{"compound": "the reaction Ir(acac)3* → Ir(acac)2* + acac* on Ir(111) precovered with 15.5 Zn per nm²", "system": "1.61 nm² cell, acac: acetylacetonate", "method": "rev-vdW-DF2", "d_TS(Ir-O), breaking bond [Å]": 2.23, "abs(ν_imag) at the TS, rigid slab [1/cm]": 83, "net adsorbate charge at the transition state from Bader analysis [e]": -0.63, "zero-point energy correction to the forward activation energy [eV]": -0.11}